diamond-cubic Ge, Al-S pair (Al_{Ge}–S_{Ge}), at the measured lattice, charge +1, atom: S with 1 Al at 2.44 Å and 3 Ge at 2.50 to 2.51 Å, part of the defect by r2SCAN => ground-state Bader charge of S -0.98 e
Ru(0001), with a full layer of H in fcc hollows, S atom (in a molecule with no bond to the surface; bonded to H and C) of intact adsorbed PhSH, coverage 0.99 per nm² by r2SCAN on r2SCAN+rVV10 geometries => ground-state Bader charge of S 0.12 e
SiO2(101) (α-cristobalite, single SiOH: 4.9 nm⁻²), S atom (in ClHSSb; bonded to H and Sb; accepting an H bond from O) of the adsorbed product of the step O-SbCl2* + H2S → O-SbCl(SH)* + HCl (earlier: SbCl3 binds at O-H and loses Cl as HCl), coverage 0.61 per nm² by r2SCAN on r2SCAN+rVV10 geometries (remark: the product may have lower forms; less sure, as electrons probably drifted into a level that the hole pulls down) => final-state Bader charge of S, including the core-hole charge -0.24 e, adsorbate's uptake of Bader electrons in response to core ionisation (overstates the charge transfer) 0.16
RuO2 (P42/mnm, #136), S bound to the O vacancy, S next to 3 Ru and 1 O by r2SCAN (remark: run without spin, though r2SCAN would give the crystal moments) => Bader charge on S -0.21 e, V_Bader(S) 15.0 Å3
VSi2 (P6222), interstitial S, most stable site, S next to 4 Si and 4 V by r2SCAN => Bader charge on S -2.01 e, V_Bader(S) 16.8 Å3
2H-MoS2 (P63/mmc, #194), C-Re pair (C_{S}–Re_{Mo}), 2H polytype, at the measured lattice, charge +1 by r2SCAN => Bader partial charge q on one sulfur atom lying 2.3 Å from the defect center -0.51 e, average net Bader charge of 2 molybdenum atoms at a distance of 2.4 Å from the defect centre 1.34 e, average net Bader charge of 2 sulfur atoms at a distance of 2.6 Å from the defect centre -0.56 e, average net Bader charge of 2 sulfur atoms at a distance of 3.1 Å from the defect centre -0.57 e, average net Bader charge of 2 molybdenum atoms at a distance of 3.3 Å from the defect centre 1.28 e, Bader partial charge q on one sulfur atom lying 3.5 Å from the defect center -0.62 e
monoclinic Ga2O3, S-Zn pair (S_{O}–Zn_{Ga}), charge +3, on the Ga site with 6 O at 1.94 to 2.08 Å and the O site with 4 Ga at 1.87 to 2.07 Å, atom: S with 2 O at 1.59 Å, 1 Zn at 2.31 Å and 1 Ga at 2.45 Å, part of the defect by r2SCAN => ground-state Bader charge of S 1.25 e